| Compound | System | Method | Remark | Result |
|---|---|---|---|---|
| gaseous ZrH | name: zirconium monohydride | ωB97M-V//ωB97X-D3(BJ) | not checked against measurements; a ground state's spin is unsure | vertical ionization energy 6.43 eV; adiabatic ionization energy 6.42 eV; vertical electron affinity 0.73 eV; adiabatic electron affinity 0.76 eV |
| gaseous ZrF3(OH) | name: trifluoro(hydroxo)zirconium | B2GP-PLYP-D3(BJ)//ωB97X-D3(BJ) | not checked against measurements | vertical ionization energy 12.93 eV; adiabatic ionization energy 11.83 eV; adiabatic electron affinity 0.19 eV; anion vertical detachment energy 1.41 eV |
| gaseous ZrCl(OMe)3 | name: chlorotrimethoxozirconium | r²SCAN-D4//ωB97X-D3(BJ) | not checked against measurements | vertical ionization energy 9.18 eV; adiabatic ionization energy 9.14 eV |
| gaseous BEt2Cl | name: chlorodiethylborane | PBE0-D3(BJ)//ωB97X-D3(BJ) | - | vertical ionization energy 9.99 eV; adiabatic ionization energy 9.40 eV |
| gaseous GeMe3(NC4H8) | name: trimethyl(pyrrolidino)germane | PBE0-D3(BJ)//ωB97X-D3(BJ) | not checked against measurements | vertical ionization energy 7.58 eV; adiabatic ionization energy 6.80 eV |
| gaseous Mg(CF3)Cl | name: chloro(trifluoromethyl)magnesium | B2GP-PLYP-D3(BJ)//ωB97X-D3(BJ) | not checked against measurements | vertical ionization energy 11.07 eV; adiabatic ionization energy 9.95 eV; vertical electron affinity 0.42 eV; adiabatic electron affinity 1.22 eV; anion vertical detachment energy 1.98 eV |
| gaseous BOF2 | name: difluorooxoboron | CCSD(T)//ωB97X-D3(BJ) | not checked against measurements | vertical ionization energy 14.05 eV; adiabatic ionization energy 13.13 eV; vertical electron affinity 3.18 eV; adiabatic electron affinity 3.72 eV; anion vertical detachment energy 4.38 eV |
| gaseous Si(nBu)Cl3 | name: butyltrichlorosilane | r²SCAN-D4//ωB97X-D3(BJ) | not checked against measurements | vertical ionization energy 10.11 eV; adiabatic ionization energy 9.49 eV; anion vertical detachment energy 2.54 eV |
| gaseous O3 | name: ozone | r²SCAN-D4//ωB97X-D3(BJ) | this method's mean absolute error is over its lab check's limit | vertical ionization energy 12.56 eV; adiabatic electron affinity 2.34 eV |
| gaseous Si(SiCl3) | name: (trichlorosilyl)silicon | CCSD(T)//ωB97X-D3(BJ) | not checked against measurements | vertical ionization energy 7.78 eV; adiabatic ionization energy (the cation is rearranged) 7.41 eV; vertical electron affinity 1.34 eV; adiabatic electron affinity 2.50 eV; anion vertical detachment energy 2.84 eV |
| gaseous InCl(NH3) | name: amminechloroindium | ωB97M-V//ωB97X-D3(BJ) | not checked against measurements | vertical ionization energy 8.64 eV; adiabatic ionization energy 8.13 eV; adiabatic electron affinity (the anion is in loosely held pieces) 0.19 eV; anion vertical detachment energy (the anion is in loosely held pieces) 0.66 eV |
| gaseous Si(NMe2)(OMe) | name: (dimethylamido)(methoxo)silicon | B2GP-PLYP-D3(BJ)//ωB97X-D3(BJ) | not checked against measurements | vertical ionization energy 8.49 eV; adiabatic ionization energy 7.93 eV |
| gaseous ScH(vinyl)2 | name: hydridodivinylscandium | PBE0-D3(BJ)//ωB97X-D3(BJ) | not checked against measurements | vertical ionization energy 8.90 eV; adiabatic ionization energy (the cation is rearranged) 5.57 eV; vertical electron affinity 0.25 eV; adiabatic electron affinity (the anion is rearranged) 0.46 eV; anion vertical detachment energy (the anion is rearranged) 0.81 eV |
| gaseous PMe2 | name: dimethylphosphorus | r²SCAN-D4//ωB97X-D3(BJ) | not checked against measurements | vertical ionization energy 8.27 eV; adiabatic ionization energy 8.04 eV; vertical electron affinity 0.36 eV; adiabatic electron affinity 0.45 eV; anion vertical detachment energy 0.47 eV |
| gaseous CrO2Br | name: bromodioxochromium | r²SCAN-D4//ωB97X-D3(BJ) | not checked against measurements; the double hybrid and the other functionals disagree | vertical ionization energy 10.37 eV |
| gaseous AlF(NH2)2 | name: diamidofluoroaluminium | CCSD(T)//ωB97X-D3(BJ) | - | vertical ionization energy 9.94 eV |
| gaseous AlBr3(PMe3) | name: tribromo(trimethylphosphine)aluminium | ωB97M-V//ωB97X-D3(BJ) | not checked against measurements | vertical ionization energy 9.65 eV; adiabatic ionization energy 9.02 eV; adiabatic electron affinity 0.15 eV; anion vertical detachment energy 1.64 eV |
| gaseous Rh(C5Me5)(cod) | name: (1,5-cyclooctadiene)(pentamethylcyclopentadienyl)rhodium | ωB97M-V//ωB97X-D3(BJ) | not checked against measurements | vertical ionization energy 6.46 eV; adiabatic ionization energy 5.99 eV |
| gaseous BCl2Br | name: bromodichloroborane | PBE0-D3(BJ)//ωB97X-D3(BJ) | - | vertical ionization energy 10.79 eV; adiabatic ionization energy 10.66 eV |
| gaseous ReOBr | name: bromooxorhenium | B2GP-PLYP-D3(BJ)//ωB97X-D3(BJ) | not checked against measurements | vertical ionization energy 8.92 eV; adiabatic ionization energy 8.87 eV; adiabatic electron affinity 2.14 eV; anion vertical detachment energy 2.32 eV |
| gaseous Se(vinyl) | name: vinylselenium | ωB97M-V//ωB97X-D3(BJ) | not checked against measurements | vertical ionization energy 8.69 eV; vertical electron affinity 1.94 eV; adiabatic electron affinity 2.01 eV; anion vertical detachment energy 2.02 eV |
| gaseous Si(CH2tBu)F3 | name: trifluoro(neopentyl)silane | B2GP-PLYP-D3(BJ)//ωB97X-D3(BJ) | not checked against measurements | vertical ionization energy 11.25 eV; adiabatic ionization energy (the cation is in loosely held pieces) 9.78 eV |
| gaseous cod | name: 1,5-cyclooctadiene | ωB97M-V//ωB97X-D3(BJ) | - | vertical ionization energy 8.93 eV; adiabatic ionization energy 8.54 eV |
| gaseous SCl | name: sulfur monochloride | r²SCAN-D4//ωB97X-D3(BJ) | not checked against measurements | vertical ionization energy 9.54 eV; vertical electron affinity 2.18 eV; anion vertical detachment energy 2.45 eV |